First-principles data

According to GGA-PBEsol, t-zirconia has an electron effective mass of 0.76 mₑ.
According to revPBE, a freestanding sheet of antimony trisulfide (Sb<sub>2</sub>S<sub>3</sub>) (#164) (2 layers) has an electron effective mass of 0.16 mₑ.
At the r²SCAN level, Tl2SrPbI6 (C2/m) shows an electron effective mass of 0.39 mₑ.
At the r2SCAN+D3(BJ)-ATM level, Zr<sub>3</sub>HfO<sub>8</sub> (#1) shows an electron effective mass of 2.48 mₑ.
At the r2SCAN+D4 level, BiSbSe<sub>2</sub>Te (#160) shows an electron effective mass of 0.14 mₑ.
According to GLLB-SC, SrBaNF (#160) has an electron effective mass of 0.72 mₑ.
According to RPBE+D3, CdAlGaTe4 (I-4) (remark: doubtful) has an electron effective mass of 0.57 mₑ.
At the PBE+D3(BJ) level, AlGa<sub>4</sub>P<sub>4</sub>As (#44) shows an electron effective mass of 0.29 mₑ.
At the rev-vdW-DF2 level, a sheet of WMoO6 (Pmc21) (2 layers) shows an electron effective mass of 0.51 mₑ.
At the PBEsol+D3 level, Al<sub>3</sub>GaPSbAs<sub>2</sub> (#6) shows an electron effective mass of 0.10 mₑ.
According to DFT-LDA, GeBiSbSe<sub>4</sub> (#160) (remark: doubtful: the gap is so narrow that the bands may be inverted) has an electron effective mass of 0.14 mₑ.
At the PBE+D3(BJ) level, a freestanding sheet of tungsten disulfide (WS<sub>2</sub>) (#194) (2 layers) shows an electron effective mass of 0.60 mₑ.
According to r2SCAN+D4, NaLi2Ga3S3Se3 (P31m) has an electron effective mass of 0.42 mₑ.
At the optB86b-vdW level, a freestanding sheet of AsPTe<sub>3</sub> (#12) (3 layers) shows an electron effective mass of 0.08 mₑ.
At the GGA-PBE level, Hf<sub>3</sub>S<sub>4</sub>Se<sub>2</sub> (#8) (remark: doubtful) shows an electron effective mass of 0.51 mₑ.
At the WC level, Ti<sub>2</sub>HfBa<sub>3</sub>O<sub>9</sub> (#164) shows an electron effective mass of 0.60 mₑ.
According to rVV10, a freestanding sheet of orthorhombic germanium monosulfide (1 layer) (remark: doubtful) has an electron effective mass of 0.27 mₑ.
According to GGA-PBE, tetragonal Na3PS4 (P-421c) has an electron effective mass of 0.65 mₑ.
At the PBE+D3(BJ) level, AlBN<sub>2</sub> (#26) shows an electron effective mass of 0.70 mₑ.
According to revPBE, InGaAl2O6 (Cm) has an electron effective mass of 0.28 mₑ.
According to r2SCAN+rVV10+SOC, PdPtK<sub>4</sub> (#166) (remark: doubtful) has an electron effective mass of 0.41 mₑ.
According to GGA-PBE, GeS<sub>2</sub>O<sub>6</sub> (#14) has an electron effective mass of 0.67 mₑ.
According to vdW-DF, Nb<sub>2</sub>Ta<sub>2</sub>Ba<sub>5</sub>O<sub>15</sub> (#164) has an electron effective mass of 0.88 mₑ.
At the PBE+D3(BJ) level, a freestanding sheet of BiSbTe<sub>3</sub> (#160) (3 layers) shows an electron effective mass of 0.09 mₑ.
According to PBE+D3(BJ), Bi<sub>4</sub>Se<sub>3</sub>S<sub>2</sub>Te (#8) (remark: doubtful: the gap is so narrow that the bands may be inverted) has an electron effective mass of 0.18 mₑ.
According to DFT-LDA, a freestanding sheet of indium monotelluride (InTe) (#187) (2 layers) has an electron effective mass of 0.11 mₑ.
According to GGA-PBEsol, Mg<sub>4</sub>Se<sub>3</sub>Te (#8) has an electron effective mass of 0.18 mₑ.
At the PBE+D3(BJ) level, Ca8P2SbAsI4 (P-1) (remark: doubtful) shows an electron effective mass of 0.46 mₑ.
According to GGA-PBEsol, K2NiF4-type rubidium tetrachlorocadmate has an electron effective mass of 0.48 mₑ.
According to rev-vdW-DF2, bismuth selenobromide (BiSeBr) (#62) (remark: doubtful: it relaxed to a cell whose proportions differ from the given one's by over 8%) has an electron effective mass of 0.30 mₑ.
According to r²SCAN, GaMg<sub>2</sub>AgS<sub>4</sub> (#31) has an electron effective mass of 0.24 mₑ.
At the GGA-PBEsol level, Cu<sub>2</sub>Ag<sub>2</sub>LiCl<sub>5</sub> (#8) shows an electron effective mass of 0.37 mₑ.